Compound	Space group	System	Method	Remark	Result
InAlO₃	No. 194	electrons in the conduction band	r2SCAN+SOC	-	highest power factor over relaxation time (300 K) 2.2 ×10¹⁰ W/(m K² s); highest power factor over relaxation time (600 K) 6.1 ×10¹⁰ W/(m K² s); highest power factor over relaxation time (900 K) 12 ×10¹⁰ W/(m K² s)
LaZnSbS	R-3m	-	r2SCAN+rVV10	without LO-TO splitting	highest zone-center phonon frequency 273 cm-1
Pd₃S	No. 63	-	DFT-r2SCAN	-	plasma energy 2.8 eV; root mean square Fermi speed 0.46 ×10⁶ m/s; states of both spins at Fermi level 0.22 per eV per atom; electron phonon coupling lambda 0.20; transport electron phonon coupling 0.20; phonon energy below which half of the transport coupling lies 13 meV
LaAlTeO₆	No. 163	-	DFT-r2SCAN	-	rms displacement at 298 K (La, c) 0.064 Å; rms displacement at 298 K (La, perpendicular to c) 0.085 Å; rms displacement at 298 K (Al, c) 0.077 Å; rms displacement at 298 K (Al, perpendicular to c) 0.064 Å; rms displacement at 298 K (Te, c) 0.064 Å; rms displacement at 298 K (Te, perpendicular to c) 0.056 Å
Sr3Zn2Ge4	C2/m	-	DFT-r2SCAN	-	phonon-limited resistivity at 300 K 95 μΩ cm
MgV4O10	Amm2	-	r2SCAN+U and HSE06	-	elastic constant (C11) 166 GPa; elastic constant (C12) 104 GPa; elastic constant (C13) 31.0 GPa; elastic constant (C22) 194 GPa; elastic constant (C23) 41.2 GPa; elastic constant (C33) 88.5 GPa
ordered MgTe₀.₇₅Se₀.₂₅	No. 115	-	r2SCAN+rVV10	-	vibrational free energy (50 K) 30 meV/atom; vibrational free energy (100 K) 25 meV/atom; vibrational free energy (200 K) 3 meV/atom; vibrational free energy (298 K) -30 meV/atom; vibrational free energy (600 K) -173 meV/atom; vibrational free energy (1000 K) -422 meV/atom
Sr₂TbRuO₆	No. 14	at 600 K	DFT-r2SCAN	-	lattice thermal conductivity 1.8 W/(m K); isotopically pure lattice thermal conductivity 1.8 W/(m K); lattice thermal conductivity in 100 nm grains 1.6 W/(m K); lattice thermal diffusivity 0.62 mm²/s; isochoric heat capacity 2.84 MJ/(m³ K); heat capacity weighted anharmonic linewidth percent of frequency 6.5
Ba2FeN2	C2/m	-	r2SCAN+U	without LO-TO splitting	highest zone-center phonon frequency 561 cm-1
ordered In₀.₅Ga₀.₅As	No. 122	-	r2SCAN+rVV10	-	mean phonon frequency (In) 124 cm-1; mean phonon frequency (Ga) 172 cm-1; mean phonon frequency (As) 181 cm-1
SrCuAlSe3	P21/m	-	DFT-r2SCAN	-	electronic permittivity 6.95; ionic permittivity 9.37; refractive index 2.64; birefringence 0.265; reflectance below the gap 0.203; electronic polarisability 21.2 Å³ per formula unit
K₂Si₄O₉	No. 176	at 600 K	DFT-r2SCAN	-	lattice thermal conductivity (a) 2.2 W/(m K); lattice thermal conductivity (b) 2.2 W/(m K); lattice thermal conductivity (c) 4.0 W/(m K)
K₄Ru₂OCl₁₀	No. 139	-	r2SCAN and r2SCAN+rVV10	-	highest polar longitudinal frequency 958 cm-1
Li6O(PO4)Cl	F-43m	holes	r2SCAN+SOC	The holes are so heavy that they may hop rather than move in bands, which the calculation assumes	Seebeck coefficient at 300 K (doping 1e+18 per cm³) 872 μV/K; Seebeck coefficient at 300 K (doping 1e+19 per cm³) 674 μV/K; Seebeck coefficient at 300 K (doping 1e+20 per cm³) 476 μV/K; Seebeck coefficient at 300 K (doping 1e+21 per cm³) 280 μV/K
CuPt-ordered In₀.₅Ga₀.₅P	No. 160	at 600 K	DFT-r2SCAN	-	frequency below which heat is carried (50%) 58 cm-1; frequency below which heat is carried (90%) 100 cm-1
LaYCu₂O₂Se₂	No. 99	-	DFT-r2SCAN	-	rms displacement along one axis at 0 K (La) 0.033 Å; rms displacement along one axis at 0 K (Y) 0.037 Å; rms displacement along one axis at 0 K (Cu) 0.059 Å; rms displacement along one axis at 0 K (O) 0.055 Å; rms displacement along one axis at 0 K (Se) 0.044 Å
Ca₂Ni₂Zn₃	No. 12	-	DFT-r2SCAN	-	highest phonon energy 32 meV
La₄N₂S₃	No. 58	free holes	HSE06+SOC	-	highest power factor over relaxation time (300 K) 6.8 ×10¹⁰ W/(m K² s); highest power factor over relaxation time (600 K) 13 ×10¹⁰ W/(m K² s); highest power factor over relaxation time (900 K) 19 ×10¹⁰ W/(m K² s)
Ba₂NbWN₅	No. 36	at 300 K	DFT-r2SCAN	-	cubic forces at classical thermal displacements percent of harmonic 14; four phonon percent of heat carrying phonons scattering 6; tunnelling percent of conductivity 5
MgHgSn₂As₄	No. 82	-	r2SCAN+SOC	The undoped crystal's own electrons and holes change the coefficient by 10 μV/K or more up to 10¹⁸ per cm³ at 300 K, up to 10¹⁹ at 600 K and up to 10²⁰ at 900 K, and the second set's often at heavier doping and lower temperature too. Those values, of which some even have their sign reversed, hang on the gap, and on giving electrons and holes the same relaxation time. r2SCAN usually makes a gap too narrow. HSE06 gives these bands a gap of 0.41 eV	undoped Seebeck coefficient with scattering by density of states (300 K) -123 μV/K; undoped Seebeck coefficient with scattering by density of states (600 K) -57 μV/K; undoped Seebeck coefficient with scattering by density of states (900 K) -41 μV/K
Sr₂CuGaO₃S	No. 129	-	DFT-r2SCAN	-	mean phonon frequency (Sr) 143 cm-1; mean phonon frequency (Cu) 97 cm-1; mean phonon frequency (Ga) 242 cm-1; mean phonon frequency (O) 382 cm-1; mean phonon frequency (S) 232 cm-1
CaFeOS	No. 186	-	r2SCAN and HSE06	-	largest shear thickness coupling k2 10.7 %; largest clamped film e31f 0.82 C/m²; largest harvesting figure 6.6 GPa
Sr₇Ru₄O₁₉	No. 12	at 300 K	DFT-r2SCAN	-	lattice thermal conductivity 1.5 W/(m K); isotopically pure lattice thermal conductivity 1.5 W/(m K); lattice thermal conductivity in 100 nm grains 1.3 W/(m K); lattice thermal diffusivity 0.56 mm²/s; isochoric heat capacity 2.61 MJ/(m³ K); heat capacity weighted anharmonic linewidth percent of frequency 4.2
Sr₃TaP₃O	No. 62	-	r2SCAN+rVV10	-	mean phonon frequency (Sr) 120 cm-1; mean phonon frequency (Ta) 156 cm-1; mean phonon frequency (P) 248 cm-1; mean phonon frequency (O) 435 cm-1